Computed values

Crystal	Case	Functional	Remark	E_b(N) at constant q = +1 (vs. free N atom, E_b > 0 means bound) [eV]
defect complex of an oxygen vacancy and an added nitrogen atom near the a-HfO2/a-SiO2 heterointerface	1.2 Å into the amorphous HfO2 from interface 1	HISS	one site in one model; includes a wider rearrangement of the stack; not checked against measurements	4.06